Computed values

PBEsol on HSE06 geometries predicts that a F–F defect pair (Fᵢ–F_O) in monoclinic HfO₂ in P2₁/c (charge +1, spin 1/2, on the O site with 3 Hf at a mean 2.08 Å, about C1 symmetry, nucleus: F with 3 Hf at 2.15 to 2.43 Å and 1 F at 2.29 Å, part of the defect, 3.69 Å from the atom with the most spin) (remark: a lower, rearranged state exists) has a site spin magnetisation (Voronoi-cell integration) of 0.001 electrons.